First-principles data

According to PET-MAD-S 1.6 (machine-learned potential), monoclinic Mg3Zn2SSe4 in C2 has a V/N of 24.1 Å³/atom.